First-principles data

r2SCAN run on Zr4VC4 (space group I4/m) finished: transverse wave speed c_T in a polycrystalline solid = 4.662 km s⁻¹, Debye characteristic temperature from elastic data = 641.4 K
PET-OMAD-S (machine-learned potential) run on monoclinic TaNbN (space group Cm, no. 8), +1.5% biaxial strain in the (001) plane finished: V/N = 13.4 Å³ per atom
PET-OMat-S (machine-learned potential) run on rhombohedral Co3AsO8 (space group R-3m, no. 166), at 10 GPa finished: V/N = 9.8 Å³ per atom
N12 run on trigonal SnW2O8 (space group P-3m1, no. 164) finished: one-third of the trace of the high-frequency dielectric tensor = 3.109, polarization-averaged long-wavelength refractive index = 1.763, Δn (n_e − n_o) = -0.052